Compound, Space group, Theory, Result
Fe5Ir, #123, r²SCAN, mean Bader effective charge Q_B of Fe 0.18 e; mean Bader effective charge Q_B of Ir -0.90 e
Pr2Pd2In, #127, r²SCAN, mean Bader effective charge Q_B of Pr 1.47 e; mean Bader effective charge Q_B of Pd -1.21 e; mean Bader effective charge Q_B of In -0.51 e
YZrSn, #129, r²SCAN, mean Bader effective charge Q_B of Y 1.58 e; mean Bader effective charge Q_B of Zr 0.52 e; mean Bader effective charge Q_B of Sn -2.09 e
Nb3O5, Cc, r²SCAN, mean Bader effective charge Q_B of Nb 2.11 e; mean Bader effective charge Q_B of O -1.27 e
Cs2Y2SeS3, #156, r2SCAN+rVV10, mean Bader effective charge Q_B of Cs 0.78 e; mean Bader effective charge Q_B of Y 2.03 e; mean Bader effective charge Q_B of Se -1.36 e; mean Bader effective charge Q_B of S -1.42 e
Li2Pb3CeSe6, #12, r2SCAN+rVV10, mean Bader effective charge Q_B of Li 0.91 e; mean Bader effective charge Q_B of Pb 0.96 e; mean Bader effective charge Q_B of Ce 1.82 e; mean Bader effective charge Q_B of Se -1.09 e
Ba4Y2Cu7O15, #65, r²SCAN, mean Bader effective charge Q_B of Ba 1.56 e; mean Bader effective charge Q_B of Y 2.24 e; mean Bader effective charge Q_B of Cu 1.11 e; mean Bader effective charge Q_B of O -1.23 e
YSnBi2, #123, r2SCAN+rVV10, mean Bader effective charge Q_B of Y 1.55 e; mean Bader effective charge Q_B of Sn -0.09 e; mean Bader effective charge Q_B of Bi -0.73 e